Computed values

Calculations on trigonal intermetallic BaYCu₂Sn₂ (space group P3̄m1) (lattice parameters set to BaYCu₂Pb₂ values) with r2SCAN meta-GGA yield a density of states within about 0.2 eV of the Fermi level of 0.418 states/eV per atom.

Calculations on tetragonal intermetallic NbMn₄Mo₅ (space group P4/mmm) with PET-OMat-S (machine-learned potential) yield a volume of 14.2 Å³/atom.

With r2SCAN meta-GGA, we obtain for trigonal BaMoV₂O₈ (barium molybdenum vanadium oxide) (space group P3̄m1) a formation energy of -2.68 eV/atom.

Calculations on hexagonal Fe₃Se₄ (iron selenide) (space group P6₃/m) with DFT-LDA yield a net magnetic moment of 0.65 μB/atom. In experiments on Fe3Se4 (ordered NiAs type, C2/m), the saturation moment per atom is 0.0986 μB.

With SevenNet-0 (machine-learned potential), we obtain for tetragonal Ca₂AlBiO₆ (calcium aluminum bismuth oxide) (space group I4/m) a lowest optical phonon at the zone centre (negative if imaginary) of -152.3 cm⁻¹.

Calculations on orthorhombic SnZn₂SiAs₄ (space group Ama2) with MS-PBEl (remark: doubtful: it includes the strain energy of another functional's geometry) yield a formation energy of -0.12 eV/atom.

Calculations on FePb2SeTe2 (space group C2/m) with MACE-MPA-0 (machine-learned potential) (remark: without LO-TO splitting) yield a highest zone-center phonon frequency of 169 cm-1.

With DFT-LDA, we obtain for triclinic C₅₂H₄₆Se₄ (space group P1̄) (remark: doubtful: it includes the strain energy of another functional's geometry) a formation energy of 0.04 eV/atom.

With HSE06 hybrid DFT, we obtain for Hf3Si5C8 (space group P3m1) a calculated band gap of 1.92 eV.

With HSE06 hybrid DFT, we obtain for tetragonal intermetallic MgCo₄Ga₃ (space group P4/mmm) a lowest optical phonon at the zone centre (negative if imaginary) of 161.0 cm⁻¹.

Calculations on NbAu3 (space group Pmmn) with optB88-vdW yield a formation energy of -0.10 eV/atom.

With PET-MAD-S 1.6 (machine-learned potential), we obtain for orthorhombic VHf₂TaSi₄ (vanadium hafnium tantalum silicide) (space group Pmmm) (at 3 gigapascals) a volume of 15.5 Å³/atom.

Calculations on cubic intermetallic ZrRuFePb (space group F4̄3m) with WC yield a density of states within about 0.2 eV of the Fermi level of 0.275 states/eV per atom and a mean Fermi velocity of 2.136 10⁵ m/s.

Calculations on chalcopyrite GaCuTe₂ with HSE06 hybrid DFT yield a calculated smallest direct gap of 1.315 eV. Measurements on it find a band gap of 1.2 eV (chalcopyrite, 300 K).

Calculations on trigonal Ga₈P₄As₃Sb (space group P3m1) (uniaxial strain ∥ [112̄0]: +2%) with r2SCAN meta-GGA yield a lattice constant a of 3.958 Å, a lattice constant c of 26.08 Å, a density of 4.764 g/cm³, a mean distance to the nearest neighbour of 2.403 Å and a mean transverse strain of -0.444 %.

With PET-OMat-S+D3(BJ) (machine-learned potential), we obtain for chalcopyrite GaAgS₂ (space group I4̄2d) a formation energy of -0.58 eV/atom. As measured, it has a formation enthalpy of -302.8 kJ/mol (298 K, EMF).

With PET-OMat-S (machine-learned potential), we obtain for tetragonal Cs₂HAuBr₆ (space group I4/mmm) a volume of 36.2 Å³/atom.

Calculations on tetragonal CoNi₂Si₂ (cobalt nickel silicide) (space group I4/mmm) with WC yield a net magnetic moment of 0.19 μB/atom.

With r2SCAN meta-GGA, we obtain for trigonal intermetallic CoAuAgSn₂ (space group P3m1) (ferromagnetic configuration) a density of states within about 0.4 eV of the Fermi level of 0.391 states/eV per atom, a spin polarisation near the Fermi level of -13.58 % and a largest spin moment on one atom of 0.421 μB.

With r2SCAN-L, we obtain for tetragonal TiPtS₄ (titanium platinum sulfide) (space group I4₁md) a density of states within about 0.4 eV of the Fermi level of 0.515 states/eV per atom.

With DFT (PBEsol), we obtain for tetragonal CsZn₄Bi₂As (cesium zinc bismuth arsenide) (space group P4/mmm) a volume of 26.5 Å³/atom.

With HSE06 hybrid DFT, we obtain for tetragonal intermetallic Fe₄PtPd₃ (space group P4/mmm) (lattice parameters set to Fe₄CoPd₃ values) a net magnetic moment of 1.83 μB/atom.

With AM05, we obtain for cubic intermetallic Nb₃Ru (space group Pm3̄n) a density of states within about 0.2 eV of the Fermi level of 0.725 states/eV per atom.

Calculations on rhombohedral COTe (space group R3m) with HSE06+D3 yield a lattice constant a of 7.056 Å, a lattice constant c of 6.309 Å, a density of 2.850 g/cm³, a mean distance to the nearest neighbour of 1.413 Å, a shortest distance from C to its first shell of neighbours of 1.156 Å and a longest distance from C to its first shell of neighbours of 1.156 Å.